crystal, symmetry, system, method, remark, result, experimental value
Ti6Ga2N, Fm-3m, -, optB86b-vdW, -, N(E) within ~0.2 eV of E_F 1.368 states/eV per atom, -
FeNi2Sb, No. 225, -, r2SCAN, not the ground state, N(E) within ~0.2 eV of E_F 0.620 states/eV per atom; mean carrier speed at the Fermi energy 4.139 10⁵ m/s; spin polarisation of the electronic states near the Fermi level -42.65 %; Hill shear modulus 39.87 GPa; Young's modulus E in the Hill approximation 110.6 GPa; elastic constant C11 184.6 GPa, -
Ca2HfSnPN3, No. 6, -, PBEsol, -, N(E) within ~0.2 eV of E_F 0.043 states/eV per atom, -
ordered Rb0.5K0.5CuF3, No. 97, under an applied pressure of 4 GPa, LDA, -, N(E) within ~0.2 eV of E_F 0.177 states/eV per atom; spin polarisation of the electronic states near the Fermi level -93.84 %; max. atomic spin moment m_s 0.717 Bohr magnetons, -
LaMnIn5, No. 123, (100)-plane biaxial strain: +1%, PBEsol, -, N(E) within ~0.2 eV of E_F 0.628 states/eV per atom; spin polarisation of the electronic states near the Fermi level -28.51 %; max. atomic spin moment m_s 2.883 Bohr magnetons; E(ε) − E(0) 1.508 meV atom⁻¹; mean in-plane stress σ_∥ (positive = tensile) 1.270 GPa, -
Nb8Co, No. 69, under an applied pressure of 4 GPa, r2SCAN, -, N(E) within ~0.2 eV of E_F 0.975 states/eV per atom; spin polarisation of the electronic states near the Fermi level 5.17 %; max. atomic spin moment m_s 1.406 Bohr magnetons, -
MnPtPdNi5, No. 123, -, TM, -, N(E) within ~0.2 eV of E_F 1.156 states/eV per atom; spin polarisation of the electronic states near the Fermi level -37.70 %; max. atomic spin moment m_s 3.395 Bohr magnetons, -
PtCu6In, P-6m2, at 5 GPa, BEEF-vdW, -, N(E) within ~0.2 eV of E_F 0.339 states/eV per atom, -
V6PdGa, Pm-3, on the lattice of Cr6PdGa, AM05, -, N(E) within ~0.2 eV of E_F 1.611 states/eV per atom, -
KS, P63/mmc, started as wurtzite, rSCAN, -, N(E) within ~0.2 eV of E_F 3.341 states/eV per atom; mean carrier speed at the Fermi energy 0.701 10⁵ m/s, -
FePt3, No. 139, (001)-plane biaxial strain: -1.5%, HSE06, -, N(E) within ~0.2 eV of E_F 0.565 states/eV per atom; spin polarisation of the electronic states near the Fermi level -32.01 %; max. atomic spin moment m_s 3.735 Bohr magnetons; E(ε) − E(0) 4.818 meV atom⁻¹; mean in-plane stress σ_∥ (positive = tensile) -3.722 GPa, "unstrained FePt3 (Cu3Au type, Pm-3m): ordered moment = 3.3 μB (for Fe, 0 K, saturation moment)"
TiAgCuAl, F-43m, -, HSE06, -, N(E) within ~0.2 eV of E_F 0.360 states/eV per atom; mean carrier speed at the Fermi energy 6.242 10⁵ m/s, -
CoPtAs, No. 129, -, LDA, -, N(E) within ~0.2 eV of E_F 0.281 states/eV per atom, -
CoNiSn2, No. 11, -, PBEsol, -, N(E) within ~0.2 eV of E_F 0.642 states/eV per atom; Hill shear modulus 27.55 GPa; Young's modulus E in the Hill approximation 77.19 GPa; Voigt-Reuss-Hill Poisson ratio ν_VRH 0.401; polycrystalline longitudinal elastic wave velocity v_l 4.251 km/s; S-wave velocity of the polycrystalline material 1.728 km/s, -
IrCo2AgAl4, No. 166, in the IrCo2NiAl4 lattice, LDA, -, N(E) within ~0.2 eV of E_F 0.588 states/eV per atom, -
InCuGaF6, No. 149, -, r2SCAN, "doubtful: a missing or small moment may come from starting with too little spin, or none", N(E) within ~0.2 eV of E_F 0.383 states/eV per atom, -